First-principles data

compound  symmetry  theory  result
Bi2SeS2  Pnma  r2SCAN+rVV10  ρ_calc 7.14 g/cm^3; E_hull (compound itself excluded from the hull) 4 meV per atom; cohesive energy of the solid 3.23 eV per atom
ScMgNi intermetallic  P-62m  r2SCAN  ρ_calc 4.04 g/cm^3; E_hull (compound itself excluded from the hull) 89 meV per atom; cohesive energy of the solid 3.69 eV per atom; D(EF) 0.83 per eV per atom
ScIrAl5 intermetallic  P4/mmm  r2SCAN  ρ_calc 5.20 g/cm^3; E_hull (compound itself excluded from the hull) 9 meV per atom; cohesive energy of the solid 4.85 eV per atom; D(EF) 0.27 per eV per atom
samarium cobalt carbide SmCoC2  Cc  r2SCAN+rVV10  ρ_calc 7.81 g/cm^3; E_hull (compound itself excluded from the hull) -109 meV per atom; D(EF) 0.16 per eV per atom